Simulation summary

At the RPBE//rev-vdW-DF2 level, an adsorbed CO layer on the Si-terminated (210) surface of HfSi (lattice constants b < c < a) (1.07 nm² of surface per periodic cell) (remark: not checked against measurements) shows a ΔE_ads per adsorbate (mean, 0.9 nm^-2, negative = exothermic) of -0.82 eV, a ΔE_ads per adsorbate (mean, 3.7 nm^-2, negative = exothermic) of -0.77 eV, a ΔE_ads per adsorbate (mean, 5.6 nm^-2, negative = exothermic) of -0.91 eV, a ΔE_ads per adsorbate (mean, 7.5 nm^-2, negative = exothermic) of -0.86 eV, a ΔE_ads per adsorbate (mean, 9.4 nm^-2, negative = exothermic) of -0.69 eV and a ΔE_ads per adsorbate (mean, 11.2 nm^-2, negative = exothermic) of -0.51 eV.

According to HSE06-D3(BJ)//r²SCAN+rVV10, the reaction O-H* + GeCl4 → O-GeCl3* + HCl on a-Si2N2O with mixed termination (1.7 NH2 + 3.4 OH + 3.4 NH per nm²) (cell footprint 1.18 nm²) (remark: r2SCAN+rVV10 missed its lab check on barriers; includes a surface proton's move; its edge-sharing tetrahedra may be unusually reactive; one patch of a glass that a learned potential made; the slab has a lower form) has a barrier height measured from the adsorbed state of 0.87 eV.

According to r²SCAN+rVV10, InMe3 adsorbed on bare NiSi(010), in the setting Pnma, whose b is the shortest axis (molecularly adsorbed at 0.89 per nm²) (remark: partly dissociated, with a bond stretched by over 18%; the thin slab distorts; the surface is metastable, as it has a lower form; at best metastable, as a reacted form is lower in r2SCAN+rVV10) has a shortest In(adsorbate)-Ni(surface) bond length of 2.67 angstrom, a shortest C(adsorbate)-Ni(surface) bond length of 2.04 angstrom, a largest adsorption-induced change in In-C bond length of 0.469 angstrom and a largest adsorption-induced change in C-H bond length of 0.015 angstrom.

According to HSE06 (relaxed in HSE06), a single F-for-O substitution in an amorphous oxide with cation composition In:Ga:Zn = 2:3:1 (where the host O had one 1.83 Å bond to Ga and two bonds to In of 2.01 and 2.33 Å) (remark: a learned potential made the glass; not checked against measurements; one site in one model; the ion has left its site, so it's more like an interstitial near a neutral vacancy) has an Ec − ε(+/-) of 0.05 eV.

At the r²SCAN+rVV10 level, the reaction O-H* + SiHMe(OEt)2 → O-SiHMe(OEt)* + EtOH (first ligand exchange) on amorphous SiO2 with 4.1 OH per nm² (1.45 nm² cell) (remark: not checked against measurements; one patch of a glass that a learned potential made) shows an adsorption energy before reaction (negative if bound) of -1.25 eV, an energy change on going from the separated reactants to the separated products of -0.71 eV, a reaction energy for the lowest-energy site found, between separated reactants and separated products of -0.87 eV, an energy of the adsorbed products relative to the separated reactants, before desorption of -1.25 eV and a desorption energy of the gas-phase product of 0.55 eV.

At the HSE06 level, a complex of a Si dopant on an Al site and an Al vacancy in wurtzite aluminium nitride in #186 (lowest-energy configuration for each charge state) (remark: not checked against measurements) shows a relaxation volume of the defect with charge -2, electron chemical potential at the VBM of 1.9 Å^3, a ΔV_rel (q = -2, EF = EC) of -12.1 Å^3, a rate of change of the formation energy with equibiaxial tensile strain in (001), charge -2, Fermi level at the top of the valence band of -312 meV/%, a lowest slope of formation energy vs. tensile strain among defect orientations, uniaxial stress along [100], charge -2, Fermi level at the valence band maximum of -130 meV/% and a maximum strain derivative of the defect formation energy over orientations, uniaxial tension along [100], charge state -2, Fermi level at the VBM of -99 meV/%.

According to HSE06 on r²SCAN geometries, an O atom (bonded to 2 In and 1 Zn; 3.06 Å from the defect) at an O vacancy (charge 0; the missing O was bonded to 3 In and 1 Zn; nearest metals In at 1.7 Å, Zn at 2.0 Å, In at 2.5 Å, In at 2.9 Å and In at 2.9 Å) in reduced-density amorphous InGaZnO4 (ρ = 5.53 g cm⁻³) (remark: such values missed their lab check; a learned potential made the glass) has a nuclear quadrupole coupling constant C_Q of ¹⁷O of 5.64 MHz.

At the RPBE on rescaled r²SCAN geometries level, a free-standing 0.61 nm diameter [110] nanowire of PtAl in P213 (14 atoms per repeat, as Al7Pt7, 300 K, current along the wire) (remark: not checked against measurements; partly reconstructed from the ideal cut) shows a ballistic conductance of 2.45 G₀, a G_ballistic/A of 0.628 ×10¹⁵ S/m², a ratio of ballistic conductance per cross-sectional area to that of the bulk of 2.78 and a conductivity relative to bulk at the same constant relaxation time of 2.76.

According to RPBE//rev-vdW-DF2, the reaction SiCl2F* → SiClF* + Cl* on Ru/Si-terminated CsCl-type RuSi(110) (remark: not checked against measurements) has a ΔE_rxn (species adsorbed separately) of 0.48 eV.

According to r2SCAN, an In atom (bonded to 5 O at 2.05 to 2.34 Å) in a-In–Ga–Zn–O with cation ratio In:Ga:Zn = 3:1:2 (quenched sample no. 7, free of defects) (remark: such values missed their lab check, which had only other elements; a learned potential made the glass; the sign means little, as η is near 1) has a ¹¹⁵In quadrupolar coupling constant C_Q of -158 MHz and a quadrupolar asymmetry parameter ηQ of 0.97.

According to HSE06 on r²SCAN+rVV10 geometries, an m-ZrO2 (010) slab in vacuum (P21/c, 6 cation layers) (adsorbate density 4 H2O/27 Å² on each face) (remark: this method missed its lab check; some molecules are loosely bound and turn easily; sensitive to the arrangement of H; the k-mesh can miss a band edge) has a bulk-referenced ionization potential (average of the two surfaces) of 7.63 eV.

At the optB88-vdW//rev-vdW-DF2 level, Al(CH3)2ClF_ads → Al(CH3)2F_ads + Cl_ads on aluminum-terminated Al3Ti(110) (remark: the same calculation in rev-vdW-DF2 missed its lab check) shows an activation energy from the adsorbed reactant of 0.51 eV.